First-principles data

gas-phase dissociation InCl2(OSiMe3)⁺ → InCl2 + OSiMe3⁺ (rearranged)
functional: ωB97M-V//ωB97X-D3(BJ)
remark: not checked against measurements
ΔE_diss(0 K): 0.53 eV

the reaction SiClF2* → SiClF* + F* on Ni/Si-terminated NiSi(111)
functional: r²SCAN+rVV10//rev-vdW-DF2
remark: the same calculation in rev-vdW-DF2 missed its lab check
Ea from the adsorbed reactant: 0.65 eV

Mg adatom on free-standing 1L 1H-MoSe2 with a MoSe6 nanopore (one Mo and all six Se bonded to it absent), at its final position after adsorption
functional: r²SCAN+rVV10
remark: this method missed its lab check
normal distance to the central plane of the 2D layer: 0.00 Å

Si3N4/GaN system (polar GaN orientations), N atom (bonded to 1 H at 1.01 Å and 2 Si at 1.71 Å; 5.5 Å into the amorphous Si3N4 from the interface at the Ga face (0001) of GaN) in a stack
functional: HSE06 ΔSCF
remark: atoms' shifts narrowly missed their lab check; one small model of the interface; includes this model's interface dipole
N 1s core-level shift with respect to the mean binding energy in the GaN interior: 0.04 eV

Ta4N3 (space group I4/mmm), vacancy-mediated migration of Ru, ordered-alloy cell, substitutional defect at Ta as a complex with a Ta monovacancy
functional: optB86b-vdW on r²SCAN geometries
remark: not checked against measurements
solute–vacancy binding energy (positive = attractive): 0.08 eV

wurtzite GaN with Li on 2.08% of the cation sites and Zr on 4.17% of the cation sites, stress-free, one quasi-random Ga45Zr2LiN48 cell
functional: DFT (r2SCAN)
remark: the same calculation in r2SCAN+rVV10 missed its lab check
basal-plane high-frequency permittivity ε∞,11, 3 ∥ c: 5.51
high-frequency dielectric constant parallel to the c axis: 5.68

tetragonal P42/nmc ZrO2 with Ba substituting 3.12% of the cation sites and charge-compensating vacancies on 1.56% of the O sites, polar-phase (111) in-plane lattice, ε∥ = +1%, this phase in its lowest-energy epitaxial orientation, single quasirandom Zr31BaO63 supercell
functional: r²SCAN+rVV10
remark: this method missed its lab check; the tetragonal cell is distorted, and is tetragonal only on average
εr^S (static, mean): 33.0
out-of-plane static permittivity at fixed strain, fourfold axis about 55° from the film normal: 30.5
smallest eigenvalue of the static εr tensor at zero strain change: 22.8
median principal value of the static relative permittivity tensor, constant strain: 34.5
largest principal static dielectric constant at fixed strain: 41.8

low quartz (silicon(IV) oxide), Si-site Mg adjacent to O-site N (MgSi–NO), charge -1, spin 1, about C1 symmetry, nucleus: O with 1 Si at 1.56 Å and 1 Mg at 1.86 Å, 2.91 Å from the atom with the most spin
functional: r²SCAN on HSE06 geometries
e²qQ/h for ¹⁷O: -2.22 MHz
N↑ − N↓ in the atom's Voronoi cell: 0.026 electrons

low-density non-crystalline InGaZnO4 (mass density 5.53 g/cm³), O atom (neighbours In at 2.06 Å (which has 6 O), In at 2.14 Å (5 O), In at 2.16 Å (6 O), In at 2.42 Å (6 O)), quenched structure 4, no defects, broadening of 1 eV, energy axis shifted so the ZnO peak matches experiment
functional: r²SCAN with half a core hole
remark: not checked against measurements; a learned potential made the glass
O K-edge absorption intensity at the top of peak 1 of 4 (as a cross section): 1.28 Mb
O K-edge XAS peak cross-section (peak 2 of 4): 0.73 Mb
oxygen K-edge X-ray absorption cross section at peak 3 of 4: 0.78 Mb
O K-edge NEXAFS peak height (absolute cross section, 4th of 4 peaks): 0.71 Mb

hexagonal La2O3 (space group P-3m1), Sc on La's site, in its lowest form at each charge
functional: hybrid DFT (HSE06)
remark: the supercell may bias an open shell's anisotropy; unreliable, as a carrier is only weakly bound; not checked against measurements
formation enthalpy change ΔHf of the defect (q = -1, EF = E_VBM) at -1.5% hydrostatic volumetric strain: -39 meV
formation enthalpy change ΔHf of the defect (q = -1, EF = E_VBM) at +1.5% hydrostatic volumetric strain: 16 meV
formation enthalpy change of the defect in charge state -1 with -2% equibiaxial strain in the (001) plane, Fermi energy at the valence-band edge: -187 meV
formation enthalpy change of the defect in charge state -1 with +2% equibiaxial strain in the (001) plane, Fermi energy at the valence-band edge: 15 meV
strain-induced shift in formation energy for the lowest-energy defect orientation, uniaxial stress along [100], -1% strain, q = -1, EF = E_VBM: -56 meV
strain-induced shift in formation energy for the lowest-energy defect orientation, uniaxial stress along [100], +1% strain, q = -1, EF = E_VBM: -26 meV

the gas-phase reaction SiH2Me2 + HF → SiHMe2F + H2
functional: ωB97M(2)//PBE0-D3(BJ)
reaction enthalpy ΔHr at T = 298 K: -132.3 kJ/mol

O-site F dopant in amorphous InGaZnO (In/Ga/Zn = 5/1/6), oxygen position formerly bound to gallium (1.84 Å) and indium (2.06, 2.16 Å), electron chemical potential at the CBM, atomic references ½F2 and ½O2
functional: DD-PBE0
remark: a learned potential made the glass; not checked against measurements; one site in one model; includes a lasting rearrangement of the glass
formation energy in charge state +1: -0.59 eV
formation energy in charge state -1: 0.43 eV

β-trisilicon tetranitride (space group P6_3/m), Si-site Mg adjacent to a N monovacancy (MgSi–VN), nitrogen site having 3 silicon neighbours, mean distance 1.73 Å, excess of spin-up over spin-down worth 0 μB at charge +1 and 1 μB at charge 0
functional: DFT (r2SCAN)
remark: a lower electronic state was found; one charge is never the lowest (negative U); such values missed their lab check
emission bandwidth at 0 K for electron capture by a center of charge +1: 0.64 eV

the gas-phase reaction ReCp(C2H4)(CO)2 → ReCp(CO)2 + C2H4
functional: PBE0-D3(BJ)
remark: not checked against measurements
enthalpy of bond dissociation at 298 K: 226.4 kJ/mol
reaction entropy at 298 K and 1 bar: 169 J/(mol K)

sphalerite-structure ZnO:(Li,In) with 4.17 at.% Li and 4.17 at.% In relative to all cations, no applied stress, one SQS realization with cell contents Zn44Li2In2O48
functional: DFT (r2SCAN)
remark: not checked against measurements
a: 4.566 Å

BN (boron nitride) (space group F-43m), B-site Na (NaB), -2 charge state, excluding phonon scattering by free carriers
functional: PBEsol (partly with r²SCAN force constants) + T-matrix and Boltzmann transport
remark: the same calculation in r2SCAN missed its lab check on dopants that give free carriers; the defect's scattering is probably a little low
lattice thermal conductivity κL (300 K, 1e17 defects/cm³): 865 W/mK
κph (T = 300 K, n_def = 1 × 10¹⁸ cm⁻³): 835 W/mK
phonon contribution to the thermal conductivity at 300 K with 1 × 10¹⁹ defects per cm³: 682 W/mK
300 K lattice thermal conductivity at a defect density of 1E20 cm-3: 356 W/mK
lattice thermal conductivity at 300 K for a defect concentration of 1 × 10²¹ cm⁻³: 123 W/mK